Computed values

## HfZr₃Ni₂Ge₂Si₂ (Cm), at 2.5 GPa
r²SCAN results
maximum first-shell bond length around zirconium: 3.414 angstrom
change in cell volume: -1.509 %

## ZrSi2 (Cmcm), +2.25% uniaxial strain along [100]
r²SCAN results
maximum first-shell bond length around zirconium: 3.000 angstrom
strain averaged over the two transverse directions: -0.588 %

## ordered Ti₀.₅Zr₀.₅N (C2/m), +0.8% uniaxial strain along [010]
r²SCAN results
maximum first-shell bond length around zirconium: 2.295 angstrom
strain averaged over the two transverse directions: -0.198 %

## MgZrPt₄Ga₂ (Amm2), +2% biaxial strain in the (001) plane
r²SCAN results
maximum first-shell bond length around zirconium: 2.927 angstrom
out-of-plane strain ε_⊥ for the (001) orientation: -2.506 %